Calculated properties

r2SCAN run on HgPdNa [Imma, no. 74] finished: interband part of Im ε(ω) at a photon energy of 0.5 eV = 39, interband part of Im ε(ω) at a photon energy of 0.75 eV = 20, interband part of Im ε(ω) at a photon energy of 1 eV = 17, interband part of Im ε(ω) at a photon energy of 1.25 eV = 23, interband part of Im ε(ω) at a photon energy of 1.5 eV = 25, interband part of Im ε(ω) at a photon energy of 2 eV = 13
r2SCAN run on La2Pt3AgGa4 [P-4m2] finished: average partial charge on lanthanum by Bader partitioning = 1.65 e, average partial charge on platinum by Bader partitioning = -1.42 e, average partial charge on silver by Bader partitioning = -0.38 e, average partial charge on gallium by Bader partitioning = 0.34 e
r2SCAN+U run on CdCrO3 [P-1] finished: heat of formation = -1.76 eV per atom
r2SCAN run on Pt3Ba2 [Cmce, no. 64] finished: density of states at the Fermi energy = 0.26 per eV per atom
r2SCAN run on IrNiMg2As2 [Ibam, no. 72] finished: N(E_F) with SOC = 0.38 per eV per atom
r2SCAN run on Zn3CuIr [C2/m, no. 12] finished: interband part of Im ε(ω) at a photon energy of 3 eV = 11, interband part of Im ε(ω) at a photon energy of 5 eV = 9.8
HSE06 run on Fe5V2 [I4/mmm, no. 139] finished: calculated E_gap = 0.00 eV
r2SCAN run on AlNi2Ti3 [Pmc2_1, no. 26] finished: minimum Ti–Ni interatomic distance = 2.34 Å, minimum Ni–Al interatomic distance = 2.50 Å